Calculated properties

As2Bi6S11Sb (P1), dopants far apart | HSE06 (remark: doubtful: the cells may differ in a second way, such as a distortion that only some of them made, so their differences needn't come from the stated change) | calculated maximum bandgap in the neighbourhood of the Fermi energy: 1.110 eV | calculated energy of the lowest unoccupied state relative to the highest occupied state: 1.110 eV